ω-titanium by r²SCAN -> incompressibility 119 GPa [experiment: bulk modulus = 138 GPa (ω)]